Formula  Space group  Functional  Result
TiTaRu2Ga4  P4mm  optB86b-vdW  energy of formation -0.3 eV per atom
monoclinic ordered ScZrSe1.5S1.5  No. 6  PBEsol  bulk modulus 46 GPa